Computed values

Au2Sb3 (R-3m)
functional: r2SCAN+rVV10
V/N: 23.9 A^3/atom

Sc<sub>3</sub>IrGe<sub>3</sub> (Cmcm, #63)
functional: DFT (r2SCAN)
g(E<sub>F</sub>): 0.66 per eV per atom

Tl<sub>2</sub>HgO<sub>2</sub> (P2<sub>1</sub>/c, #14)
functional: r2SCAN+rVV10
number of 6s electrons per thallium atom in filled states: 1.6
mean energy of the filled thallium 6s states measured from the valence band edge: -3.68 eV
number of 6p electrons per thallium atom in filled states: 0.9
mean energy of the filled thallium 6p states measured from the valence band edge: -2.99 eV
number of 5d electrons per mercury atom in filled states: 9.6
mean energy of the filled mercury 5d states measured from the valence band edge: -6.67 eV

La<sub>2</sub>Cu<sub>7</sub>In<sub>3</sub> (P2/m, #10)
functional: DFT (r2SCAN)
L* value: 79
a* (CIELAB colour): 0.00
CIE 1976 b* coordinate: 5
chroma (C*<sub>ab</sub>): 5

Pd8GaSn2 (Immm)
functional: DFT (r2SCAN)
mean Pd Bader volume: 17.0 Å^3
mean Ga Bader volume: 12.2 Å^3
mean Sn Bader volume: 15.5 Å^3

CaLaCoFeO<sub>6</sub> (Pc, #7)
functional: r2SCAN+U
C<sub>44</sub>: 97.0 GPa
C<sub>55</sub>: 94.2 GPa
C<sub>66</sub>: 75.8 GPa
C<sub>15</sub>: -0.9 GPa
C<sub>25</sub>: 0.5 GPa
C<sub>35</sub>: -0.5 GPa

Y<sub>4</sub>GaS<sub>2</sub> (Cmcm, #63)
functional: DFT (r2SCAN)
magnetic moment: 0.03 Bohr magnetons per atom

Y<sub>5</sub>Fe<sub>2</sub>Cu (I4/mcm, #140)
functional: DFT (r2SCAN)
g(E<sub>F</sub>): 0.84 per eV per atom

C<sub>12</sub>H<sub>12</sub>CdO<sub>6</sub> (C222<sub>1</sub>, #20)
functional: r2SCAN+rVV10
number of 4d electrons per cadmium atom in filled states: 10
mean energy of the filled cadmium 4d states measured from the valence band edge: -6.62 eV
number of 1s electrons per hydrogen atom in filled states: 0.6
mean energy of the filled hydrogen 1s states measured from the valence band edge: -6.13 eV
number of 2p electrons per carbon atom in filled states: 2.7
mean energy of the filled carbon 2p states measured from the valence band edge: -4.79 eV

BaAg<sub>7</sub>Zn<sub>5</sub> (Imm2, #44)
functional: DFT (r2SCAN)
real relative permittivity (n² − k²) at 633 nm: -18
imaginary permittivity ε″ at 633 nm: 13

NbNiIrAl (I-4m2, #119)
functional: DFT (r2SCAN)
ρλ along the worst axis: 126 ×10⁻¹⁶ Ω m²
degree of transport spin polarisation: -1 %

PtGe<sub>2</sub>Te<sub>2</sub>S<sub>2</sub> (C2/m, #12)
functional: r2SCAN+rVV10
effective mass of holes in a direction inclined at 3° to [101]: 0.22 m_0
m<sub>h</sub>* along b: 1.2 m_0
effective mass of holes in a direction inclined at 13° to [10−1]: 2.0 m_0